DFT results

r2SCAN+rVV10 predicts that Pca2$_1$ hafnium oxide (110) on top of R3m barium titanate (11-20) has an ideal work of separation (W$_{sep}$) of 1.83 J/m², a minimum distance across the interface d$_{min}$ of 1.95 angstrom and an interfacial dipole energy of -0.54 eV.
r2SCAN+rVV10 gives P-3m1 SrMg$_2$Bi$_2$(10-11) on top of P-3m1 Sm$_2$O$_2$Se(01-11) an ideal work of separation (W$_{sep}$) of 0.71 J/m², a minimum distance across the interface d$_{min}$ of 1.97 angstrom and an interfacial dipole energy of 0.31 eV.
r2SCAN+rVV10 predicts that P4/nmm lanthanum copper oxysulfide (102) on top of Cc copper germanium selenide (010) has an ideal work of separation (W$_{sep}$) of 1.02 J/m², a minimum distance across the interface d$_{min}$ of 1.81 angstrom and an interfacial dipole energy of -0.82 eV.
r2SCAN+rVV10 predicts that Pnnm nickel diantimonide (110) on top of I4mm BST50(110) [perovskite (100)] (remark: this method failed a lab check: work of separation) has an ideal work of separation (W$_{sep}$) of 1.02 J/m².
r2SCAN+rVV10 predicts that Cd(0001) on Ta3N5(011) (pseudobrookite structure) (remark: this method failed its lab check) has a separation work of 0.73 J/m², a work of adhesion (lesser of the work of separation and twice the metal surface energy) of 0.73 J/m² and an equilibrium wetting angle θ$_{eq}$ of 54 deg.
r2SCAN+rVV10 predicts that P63/mmc Lu(0001) on Pm-3m LaZn(111) has an ideal work of separation (W$_{sep}$) of 2.22 J/m², a minimum distance across the interface d$_{min}$ of 2.74 angstrom and a contact potential difference of 0.45 eV.
r2SCAN+rVV10 gives P6$_3$mc beryllium oxide (11-20) on top of F-43m indium arsenide (110) an ideal work of separation (W$_{sep}$) of 0.22 J/m², a minimum distance across the interface d$_{min}$ of 2.83 angstrom and an interfacial dipole energy of 0.04 eV.
r2SCAN+rVV10 predicts that P6$_3$mc zinc oxide (11-20) on top of I-42m Cu$_2$CdSnTe$_4$(101) has an ideal work of separation (W$_{sep}$) of 0.78 J/m², a minimum distance across the interface d$_{min}$ of 2.14 angstrom and an interfacial dipole energy of 0.46 eV.
r2SCAN+rVV10 gives Fd-3m magnesium scandium sulfide (110) on top of P-3m1 CaMg$_2$Sb$_2$(10-11) an ideal work of separation (W$_{sep}$) of 0.69 J/m², a minimum distance across the interface d$_{min}$ of 2.37 angstrom and an interfacial dipole energy of 0.12 eV.
r2SCAN+rVV10 gives AgMg(110)/C40-structured niobium disilicide (0001) a separation work of 2.19 J/m², a work of adhesion (lesser of the work of separation and twice the metal surface energy) of 2.18 J/m², an equilibrium wetting angle θ$_{eq}$ of 0 deg and an equilibrium interfacial distance d$_0$ of 2.31 angstrom.
r2SCAN+rVV10 gives Pa-3 palladium diarsenide (110) on top of P6/mmm niobium diboride (10-11) an ideal work of separation (W$_{sep}$) of 1.94 J/m², a minimum distance across the interface d$_{min}$ of 2.00 angstrom and a contact potential difference of 0.34 eV.
r2SCAN+rVV10 gives Cmcm CaAg(001) on P6322 CaTa4O11(11-20) (remark: this method failed a lab check: work of separation) an ideal work of separation (W$_{sep}$) of 1.74 J/m².
r2SCAN+rVV10 gives Immm RbO(011) on top of P6$_3$mc lead iodide (0001) [4H polytype] an ideal work of separation (W$_{sep}$) of 0.22 J/m², a minimum distance across the interface d$_{min}$ of 3.55 angstrom and an interfacial dipole energy of -1.88 eV.
r2SCAN+rVV10 predicts that Pnma LaAsTe(100) on top of C2/m arsenic telluride (100) has an ideal work of separation (W$_{sep}$) of 0.95 J/m², a minimum distance across the interface d$_{min}$ of 3.11 angstrom and an interfacial dipole energy of -2.09 eV.
r2SCAN+rVV10 gives I4/mmm Hf$_3$Te$_2$(001) on top of Fd-3m ZrMo$_2$(100) an ideal work of separation (W$_{sep}$) of 1.98 J/m², a minimum distance across the interface d$_{min}$ of 2.77 angstrom and a contact potential difference of 0.44 eV.
r2SCAN+rVV10 gives Imm2 Cu2SnTe3(010) on I-42d MgGeAs2(100) (remark: this method failed a lab check: work of separation) an ideal work of separation (W$_{sep}$) of 0.62 J/m².
r2SCAN+rVV10 predicts that R-3 calcium stannate (0001) on top of P4/nmm Bi$_2$OS$_2$(001) has an ideal work of separation (W$_{sep}$) of 0.41 J/m², a minimum distance across the interface d$_{min}$ of 2.94 angstrom and an interfacial dipole energy of -0.78 eV.
r2SCAN+rVV10 gives CuZn(110) on LaInO3(100) (orthorhombic perovskite structure) (remark: this method failed a lab check: a work of adhesion's change between two substrates) a separation work of 1.23 J/m², a work of adhesion (lesser of the work of separation and twice the metal surface energy) of 1.23 J/m² and an equilibrium wetting angle θ$_{eq}$ of 104 deg.
r2SCAN+rVV10 gives Fddd Ag2SeO4(011) on F-43m CdSe(110) an ideal work of separation (W$_{sep}$) of 0.70 J/m², a minimum distance across the interface d$_{min}$ of 2.32 angstrom and an interfacial dipole energy of 0.04 eV.
r2SCAN+rVV10 gives P-6m2 tungsten mononitride (10-10) on top of Im-3m niobium(100) an ideal work of separation (W$_{sep}$) of 4.05 J/m², a minimum distance across the interface d$_{min}$ of 2.07 angstrom and a contact potential difference of 1.49 eV.
r2SCAN+rVV10 predicts that I-42d silver gallium selenide (101) on top of R-3m CuRhO$_2$(01-12) has an ideal work of separation (W$_{sep}$) of 1.37 J/m², a minimum distance across the interface d$_{min}$ of 1.90 angstrom and an interfacial dipole energy of 0.21 eV.
r2SCAN+rVV10 predicts that Pnma SrCaSn(100) on top of F-43m zinc sulfide (110) has an ideal work of separation (W$_{sep}$) of 0.82 J/m², a minimum distance across the interface d$_{min}$ of 2.69 angstrom and an interfacial dipole energy of -1.91 eV.
r2SCAN+rVV10 predicts that I41md NbP(103) on I-43d Bi4Ge3O12(110) (remark: this method failed a lab check: work of separation) has an ideal work of separation (W$_{sep}$) of 1.07 J/m².
r2SCAN+rVV10 predicts that C2/c Ba2ZnO3(001) on Fm-3m NiO(100) has an ideal work of separation (W$_{sep}$) of 1.02 J/m², a minimum distance across the interface d$_{min}$ of 1.99 angstrom and an interfacial dipole energy of -1.20 eV.